Computed values

## NaRh2(P2O7)2 [P-1]
DFT-HSE06 results
computed electronic band gap: 0.0 eV